Simulation summary

wurtzite GaN, Pt interstitial, charge +3, spin 1/2, about C1 symmetry, nucleus: Ga with 4 N at 1.82 to 2.22 Å, 1 Pt at 2.40 Å and 2 Ga at 2.63 to 2.73 Å, 2.4 Å from the atom with the most spin
functional: PBEsol on HSE06 geometries
remark: this charge is never the stable one
e²qQ/h for ⁶⁹Ga: -55.6 MHz
Voronoi atomic spin population ρ: -0.001 electrons